DFT results

amorphous InGaZnO4 of low density (4.75 g/cm³), O atom (bonded to 2 Ga and 1 Zn; 2.84 Å from the defect) at an O vacancy holding two H (charge +2; as one H on metal and a hydroxyl; the missing O was bonded to 2 In, 1 Ga and 1 Zn; nearest metals Ga at 1.9 Å, In at 2.2 Å, In at 2.6 Å, Zn at 2.6 Å and Zn at 3.5 Å) by DFT-r2SCAN (remark: such values missed their lab check; a learned potential made the glass) -> ¹⁷O quadrupole coupling constant (C_Q) 4.99 MHz, asymmetry η_Q of the quadrupole coupling tensor 0.50